Computed values

* Si(100)-(2×1) surface with every surface dimer terminated by one H per atom, etch step (*Si)2(*SiH)SiH + CF2(g) → (*Si)2SiH-CF2-*SiH (CF2 inserting into the Si-Si dimer bond), in-plane supercell area: 1.18 nm2: rev-vdW-DF2//r²SCAN+rVV10 (remark: not checked against measurements) adsorption energy of the reactant in the initial state, negative when bound -0.15 eV, energy change from the separated reactants to the product -2.41 eV
* hydroxylated (101) surface of α-cristobalite SiO₂, 4.9 OH nm⁻², all single silanols, reaction O-WF5* + H2O → O-WF4(OH)* + HF (co-reactant's ligand exchange; following O-H* + WF6 → O-WF5* + HF; the grafted W is bonded to one O of the surface), 1.63 nm² simulation cell: HSE06-D3(BJ)//r²SCAN+rVV10 (remark: not checked against measurements) ΔE_ads before reaction (negative if bound) -0.73 eV, reaction energy with both reactants and products at infinite separation 0.02 eV, reaction energy from separated reactants to separated products, best site found -0.10 eV, ΔE_rxn from the separated reactants to the adsorbed products, prior to desorption 0.20 eV, energy of desorption of the gaseous product -0.18 eV